First-principles data

| formula | space group | case | theory | remark | ω$_{max}$(Γ) [1/cm] | experiment |
|---|---|---|---|---|---|---|
| open-framework Si (Si24) | - | -1.6% uniaxial strain along [010] | SevenNet-l3i5 (machine-learned potential) | without LO-TO splitting | 461 | unstrained Si (diamond, Fd-3m): highest zone-centre phonon = 520.2 cm⁻¹ (single crystal, 298 K, Raman scattering) |
| PtSrGe$_3$ | I4mm | +3.6% uniaxial strain along [001], other dimensions held | HSE06 | without LO-TO splitting | 205 | - |
| Hg$_4$BeS$_4$Te | R3m | - | PET-OMAD-S (machine-learned potential) | without LO-TO splitting | 591 | - |
| Pd$_3$Sr$_2$ | Immm | - | PBEsol | without LO-TO splitting | 193 | - |
| BaLaNO | R3m | - | PBEsol | doubtful: the cell's symmetry or starting geometry may have kept it from a lower structure; without LO-TO splitting | 443 | - |
| TiMoReS6 | Cm | - | rVV10 | without LO-TO splitting | 402 | - |
| SnGe$_5$Si$_2$ | Pmm2 | - | GFN1-xTB (tight binding) | without LO-TO splitting | 340 | - |
| AlCu$_3$S$_4$ | I-42m | +1.5% uniaxial strain along [001] | r²SCAN | without LO-TO splitting | 428 | - |
| Tl$_3$AsSe$_3$ | R3m | - | HSE03 | without LO-TO splitting | 246 | - |
| KMgSb | P4/nmm | - | PBEsol | without LO-TO splitting | 266 | - |
| Pd$_3$Zr | Pm-3m | - | optB88-vdW | without LO-TO splitting | 195 | - |
| TeSe$_3$O | P1 | - | PBEsol | without LO-TO splitting | 544 | - |
| sinoite (Si$_2$N$_2$O) | - | +2.25% shear strain between [001] and [100] | PBEsol | without LO-TO splitting | 1053 | - |
| Ga$_2$In$_5$P$_5$As$_2$ | R3m | +1.5% biaxial strain in the (0001) plane | PBEsol | without LO-TO splitting | 353 | - |
| Ti3Ru | Pm-3n | - | PBEsol | without LO-TO splitting | 332 | - |
| AlKTe$_2$ | C2/c | - | PBEsol | without LO-TO splitting | 348 | - |